| Formula | Theory | W-Si distance to the leaving ligand in the reactant [Å] | Total Wiberg-Mayer bond order to the leaving ligand | Relaxed force constant of the bond that breaks [N/m] | Bader charge on the leaving ligand in the reactant [e] | Electronic dissociation energy to unrelaxed fragments [kJ/mol] |
|---|---|---|---|---|---|---|
| gas-phase reaction W(SiMe3)F5 → WF5 + SiMe3 | PBE0-D3(BJ) | 2.618 | 0.74 | 132 | 0.55 | 246 |
| gas-phase reaction W(SiMe3)Cl5 → WCl5 + SiMe3 | PBE0-D3(BJ) | 2.616 | 0.58 | 83 | 0.55 | 210 |